r2SCAN predicts that Nb2Sc2C3 [C2/m] has an intensity reflection coefficient at 450 nm of 40 %, an intensity reflection coefficient at 550 nm of 37 %, an intensity reflection coefficient at 633 nm of 39 % and an intensity reflection coefficient at 650 nm of 40 %.